Calculated properties

crystal, symmetry, theory, result
Ti2MoPd, Fm-3m, r2SCAN meta-GGA, "unscreened free-carrier plasma energy ħω_p 3.59 eV; lowest plasmon frequency 10.23 eV; percentage of solar radiation absorbed by an opaque slab 36 %; visible light transmittance of a 10 nm film 12 %; mean ε2 over 800–2500 nm (interband only, no Drude term) 59"
NbPt9In2, P4/mmm, r2SCAN meta-GGA, "unscreened free-carrier plasma energy ħω_p 2.85 eV; lowest plasmon frequency 23.22 eV; percentage of solar radiation absorbed by an opaque slab 39 %; visible light transmittance of a 10 nm film 10 %; hyperbolic bandwidth 0.00 eV; mean ε2 over 800–2500 nm (interband only, no Drude term) 38"
Cu1 Ga1 In1, F-43m, r2SCAN meta-GGA, "unscreened free-carrier plasma energy ħω_p 8.70 eV; lowest plasmon frequency 12.94 eV; percentage of solar radiation absorbed by an opaque slab 21 %; visible light transmittance of a 10 nm film 9 %; mean ε2 over 800–2500 nm (interband only, no Drude term) 24"
Ba1 La4 Se5, C2/m, r2SCAN+rVV10, unscreened free-carrier plasma energy ħω_p 3.89 eV; lowest unscreened intraband plasma energy over electric-field directions 3.28 eV; lowest plasmon frequency 11.25 eV; percentage of solar radiation absorbed by an opaque slab 50 %; visible light transmittance of a 10 nm film 72 %; hyperbolic bandwidth 0.00 eV
Cu1 Ga2 Mg1 Sr1, Imm2, r2SCAN meta-GGA, unscreened free-carrier plasma energy ħω_p 5.19 eV; lowest unscreened intraband plasma energy over electric-field directions 4.68 eV; lowest plasmon frequency 12.20 eV; plasmonic figure of merit −ε′/ε″ at 633 nm 0.05; percentage of solar radiation absorbed by an opaque slab 38 %; visible light transmittance of a 10 nm film 22 %
Pt4 Si3 Sr2 Zn1, P-4m2, r2SCAN meta-GGA, unscreened free-carrier plasma energy ħω_p 4.45 eV; lowest unscreened intraband plasma energy over electric-field directions 3.28 eV; lowest plasmon frequency 14.94 eV; plasmonic figure of merit −ε′/ε″ at 633 nm 0.57; percentage of solar radiation absorbed by an opaque slab 37 %; visible light transmittance of a 10 nm film 36 %
Y2Rh4ZnGe3, P-4m2, r2SCAN meta-GGA, unscreened free-carrier plasma energy ħω_p 3.97 eV; lowest unscreened intraband plasma energy over electric-field directions 3.10 eV; lowest plasmon frequency 15.24 eV; plasmonic figure of merit −ε′/ε″ at 633 nm 0.11; percentage of solar radiation absorbed by an opaque slab 41 %; visible light transmittance of a 10 nm film 28 %
Al3 Ni1 Rh2, P4/mmm, r2SCAN meta-GGA, unscreened free-carrier plasma energy ħω_p 4.98 eV; lowest unscreened intraband plasma energy over electric-field directions 4.47 eV; lowest plasmon frequency 20.13 eV; plasmonic figure of merit −ε′/ε″ at 633 nm 0.18; percentage of solar radiation absorbed by an opaque slab 43 %; visible light transmittance of a 10 nm film 36 %
Ag1 Sb1 Zn1, Aem2, r2SCAN meta-GGA, unscreened free-carrier plasma energy ħω_p 1.82 eV; lowest unscreened intraband plasma energy over electric-field directions 1.58 eV; lowest plasmon frequency 12.50 eV; percentage of solar radiation absorbed by an opaque slab 51 %; visible light transmittance of a 10 nm film 16 %; hyperbolic bandwidth 0.00 eV
BaPt2SnAs, P21/m, r2SCAN meta-GGA, unscreened free-carrier plasma energy ħω_p 4.08 eV; lowest unscreened intraband plasma energy over electric-field directions 2.33 eV; lowest plasmon frequency 12.19 eV; plasmonic figure of merit −ε′/ε″ at 633 nm 0.46; percentage of solar radiation absorbed by an opaque slab 42 %; visible light transmittance of a 10 nm film 36 %
Pd2PtGa2, Cmc21, r2SCAN meta-GGA, unscreened free-carrier plasma energy ħω_p 4.49 eV; lowest unscreened intraband plasma energy over electric-field directions 4.06 eV; lowest plasmon frequency 15.01 eV; plasmonic figure of merit −ε′/ε″ at 633 nm 0.19; percentage of solar radiation absorbed by an opaque slab 40 %; visible light transmittance of a 10 nm film 27 %
Ba1 La1 N2 Rh2, P-4m2, r2SCAN meta-GGA, unscreened free-carrier plasma energy ħω_p 4.53 eV; lowest unscreened intraband plasma energy over electric-field directions 1.28 eV; lowest plasmon frequency 11.46 eV; percentage of solar radiation absorbed by an opaque slab 49 %; visible light transmittance of a 10 nm film 37 %; hyperbolic bandwidth 0.90 eV